Simulation summary

- a-InGaZnO (In:Ga:Zn = 2:1:3), O atom (bonded to 2 In and 2 Zn; 2.46 Å from the defect) at an O vacancy with one H 2.2 Å away (charge -1; as H on metal; the missing O was bonded to 1 Ga and 2 Zn; the metals nearest to the vacant site are In at 1.6 Å, In at 1.8 Å, Ga at 2.5 Å, Zn at 2.6 Å and Zn at 3.2 Å): LAK on r2SCAN geometries (remark: such values missed their lab check; a learned potential made the glass; the structure isn't a minimum in HSE06; metals trap two of the electrons, and in HSE06 such forms are almost never as stable as charge +1; includes a lasting rearrangement of the glass) oxygen-17 quadrupolar coupling C_Q 1.06 MHz
- a-InGaZnO (In:Ga:Zn = 2:3:1), O atom (bonded to 2 Ga and 1 Zn at 1.82 to 2.02 Å), non-defective cell, melt-quench realization 7: HSE06 on r2SCAN geometries (remark: such values missed their lab check; a learned potential made the glass) oxygen-17 quadrupolar coupling C_Q 6.19 MHz
- non-crystalline In-Ga oxide of metal composition In:Ga = 3:1, O atom (bonded to 4 In; 3.19 Å from the defect) at an O vacancy (charge 0; the missing O was bonded to 3 In; nearest metals In at 1.6 Å, In at 2.2 Å, In at 2.6 Å, In at 2.8 Å and Ga at 3.0 Å): HSE06 on r2SCAN geometries (remark: such values missed their lab check; a learned potential made the glass) oxygen-17 quadrupolar coupling C_Q 3.94 MHz
- non-crystalline Ga-Zn oxide of metal composition Ga:Zn = 5:1, O atom (bonded to 3 Ga; 3.65 Å from the defect) at an O vacancy holding two H (charge +2; as one H on metal and a hydroxyl; the missing O was bonded to 3 Ga; nearest metals Ga at 1.9 Å, Ga at 2.0 Å, Ga at 2.1 Å, Zn at 3.0 Å and Ga at 3.1 Å): HSE06 on r2SCAN geometries (remark: such values missed their lab check; a learned potential made the glass) oxygen-17 quadrupolar coupling C_Q 5.70 MHz
- amorphous Ga-Zn oxide (Ga:Zn = 2:1), O atom (bonded to 2 Ga and 1 Zn at 1.83 to 1.96 Å), defect-free, quenched sample 6: HSE06 on r2SCAN geometries (remark: such values missed their lab check; a learned potential made the glass) oxygen-17 quadrupolar coupling C_Q 5.49 MHz
- melt-quenched amorphous InGaZnO4 (quench rate 3 K/ps), O atom (bonded to 2 Ga and 1 Zn; 3.47 Å from the defect) at an O vacancy holding two H (charge +2; as one H on metal and a hydroxyl; the missing O was bonded to 2 In and 2 Zn; nearest metals In at 2.1 Å, In at 2.1 Å, Zn at 2.2 Å, Zn at 2.5 Å and Ga at 3.4 Å): LAK on r2SCAN geometries (remark: such values missed their lab check; a learned potential made the glass) oxygen-17 quadrupolar coupling C_Q 4.45 MHz
- amorphous Ga2O3, O atom (of a hydroxyl; neighbours Ga at 1.92 Å (which has 3 O), Ga at 1.96 Å (5 O); H at 0.978 Å; 0.98 Å from the defect) at interstitial H (charge -1; as a hydroxyl; nearest metals Ga at 2.5 Å, Ga at 2.5 Å, Ga at 2.8 Å, Ga at 2.9 Å and Ga at 3.1 Å): LAK on r2SCAN geometries (remark: such values missed their lab check; a learned potential made the glass; metals trap two of the electrons) oxygen-17 quadrupolar coupling C_Q 6.57 MHz, asymmetry parameter of the nuclear quadrupole interaction 0.42
- a-InGaZnO (In:Ga:Zn = 1:4:1), O atom (bonded to 3 Ga; 3.95 Å from the defect) at interstitial H (charge +1; as a hydroxyl; nearest metals Zn at 2.4 Å, Ga at 2.6 Å, In at 2.7 Å, Ga at 2.9 Å and Ga at 3.3 Å): HSE06 on r2SCAN geometries (remark: such values missed their lab check; a learned potential made the glass) oxygen-17 quadrupolar coupling C_Q 6.66 MHz
- non-crystalline In-Zn oxide of metal composition In:Zn = 2:1, O atom (bonded to 1 In and 3 Zn; 3.06 Å from the defect) at an O vacancy holding one H (charge +1; as H on metal; the missing O was bonded to 1 In and 2 Zn; nearest metals Zn at 1.9 Å, In at 1.9 Å, Zn at 2.4 Å, In at 3.4 Å and In at 3.5 Å): LAK on r2SCAN geometries (remark: such values missed their lab check; a learned potential made the glass) oxygen-17 quadrupolar coupling C_Q 1.60 MHz
- amorphous In-Zn oxide (In:Zn = 1:2), O atom (bonded to 3 In and 1 Zn; 3.55 Å from the defect) at interstitial H (charge +1; as a hydroxyl; nearest metals Zn at 2.3 Å, In at 2.7 Å, Zn at 2.8 Å, In at 2.9 Å and Zn at 3.0 Å): HSE06 on r2SCAN geometries (remark: such values missed their lab check; a learned potential made the glass; includes a lasting rearrangement of the glass) oxygen-17 quadrupolar coupling C_Q 2.92 MHz
- a-InGaZnO (In:Ga:Zn = 3:2:1), O atom (bonded to 2 In and 1 Ga; 2.70 Å from the defect) at interstitial H (charge -1; as H on metal; nearest metals In at 1.8 Å, In at 1.9 Å, In at 2.7 Å, In at 3.0 Å and Zn at 3.2 Å): HSE06 on r2SCAN geometries (remark: such values missed their lab check; a learned potential made the glass; usually not the lowest form at this charge) oxygen-17 quadrupolar coupling C_Q 4.82 MHz
- amorphous Ga-Zn oxide (Ga:Zn = 1:5), O atom (bonded to 4 Zn; 2.74 Å from the defect) at interstitial H (charge -1; as H on metal; nearest metals Zn at 1.6 Å, Zn at 1.7 Å, Zn at 2.4 Å, Zn at 2.4 Å and Zn at 3.0 Å): LAK on r2SCAN geometries (remark: such values missed their lab check; a learned potential made the glass; usually not the lowest form at this charge) oxygen-17 quadrupolar coupling C_Q -2.38 MHz
- non-crystalline In-Ga oxide of metal composition In:Ga = 2:1, O atom (bonded to 1 In and 2 Ga; 2.56 Å from the defect) at an O vacancy holding two H (charge 0; as two H on metals; the missing O was bonded to 4 In; nearest metals In at 2.2 Å, In at 2.2 Å, In at 2.3 Å, In at 2.4 Å and Ga at 3.7 Å): LAK on r2SCAN geometries (remark: such values missed their lab check; a learned potential made the glass) oxygen-17 quadrupolar coupling C_Q 4.89 MHz
- non-crystalline In-Zn oxide of metal composition In:Zn = 5:1, O atom (bonded to 3 In and 1 Zn; 3.75 Å from the defect) at an O vacancy holding one H (charge +1; as H on metal; the missing O was bonded to 3 In and 1 Zn; nearest metals In at 2.1 Å, In at 2.2 Å, In at 2.6 Å, Zn at 3.3 Å and In at 3.4 Å): r²SCAN (remark: such values missed their lab check; a learned potential made the glass) oxygen-17 quadrupolar coupling C_Q 2.53 MHz, asymmetry parameter of the nuclear quadrupole interaction 0.56
- amorphous In-Ga oxide (In:Ga = 1:2), O atom (bonded to 2 In and 1 Ga; 2.69 Å from the defect) at interstitial H (charge -1; as a hydroxyl; nearest metals Ga at 2.5 Å, In at 2.7 Å, Ga at 3.1 Å, In at 3.2 Å and Ga at 3.2 Å): r²SCAN (remark: such values missed their lab check; a learned potential made the glass; the structure isn't a minimum in HSE06; metals trap two of the electrons, and in HSE06 such forms are almost never as stable as charge +1; includes a lasting rearrangement of the glass) oxygen-17 quadrupolar coupling C_Q 5.88 MHz, asymmetry parameter of the nuclear quadrupole interaction 0.49
- amorphous In-Ga-Zn oxide (In:Ga:Zn = 3:1:1), O atom (bonded to 3 In at 2.11 to 2.13 Å), defect-free, quenched sample 8: r²SCAN (remark: such values missed their lab check; a learned potential made the glass) oxygen-17 quadrupolar coupling C_Q 4.88 MHz, asymmetry parameter of the nuclear quadrupole interaction 0.39
- amorphous Ga-Zn oxide (Ga:Zn = 1:1), O atom (bonded to 1 Ga and 3 Zn at 1.84 to 2.32 Å), defect-free, quenched sample 4: HSE06 on r2SCAN geometries (remark: such values missed their lab check; a learned potential made the glass) oxygen-17 quadrupolar coupling C_Q 3.86 MHz
- non-crystalline In-Ga oxide of metal composition In:Ga = 1:5, O atom (bonded to 3 Ga; 3.79 Å from the defect) at an O vacancy (charge +2; the missing O was bonded to 3 Ga; nearest metals Ga at 2.1 Å, Ga at 2.4 Å, Ga at 3.0 Å, Ga at 3.1 Å and Ga at 3.6 Å): r²SCAN (remark: such values missed their lab check; a learned potential made the glass; includes a lasting rearrangement of the glass) oxygen-17 quadrupolar coupling C_Q 5.00 MHz, asymmetry parameter of the nuclear quadrupole interaction 0.69
- non-crystalline In-Zn oxide of metal composition In:Zn = 1:1, O atom (bonded to 2 In and 2 Zn; 3.07 Å from the defect) at an O vacancy holding two H (charge +2; as one H on metal and a hydroxyl; the missing O was bonded to 3 In and 1 Zn; nearest metals Zn at 1.8 Å, In at 2.2 Å, In at 2.3 Å, In at 2.8 Å and In at 3.0 Å): r²SCAN (remark: such values missed their lab check; a learned potential made the glass) oxygen-17 quadrupolar coupling C_Q -3.66 MHz, asymmetry parameter of the nuclear quadrupole interaction 0.44
- a-InGaZnO (In:Ga:Zn = 1:2:1), O atom (bonded to 2 In and 1 Ga at 1.83 to 2.12 Å), non-defective cell, melt-quench realization 7: r²SCAN (remark: such values missed their lab check; a learned potential made the glass) oxygen-17 quadrupolar coupling C_Q 5.02 MHz, asymmetry parameter of the nuclear quadrupole interaction 0.44
- non-crystalline In-Ga oxide of metal composition In:Ga = 1:1, O atom (bonded to 2 In and 1 Ga; 3.83 Å from the defect) at interstitial H (charge -1; as H on metal; nearest metals Ga at 1.8 Å, In at 1.9 Å, In at 3.0 Å, In at 3.6 Å and In at 3.7 Å): HSE06 on r2SCAN geometries (remark: such values missed their lab check; a learned potential made the glass; usually not the lowest form at this charge; includes a lasting rearrangement of the glass) oxygen-17 quadrupolar coupling C_Q -2.67 MHz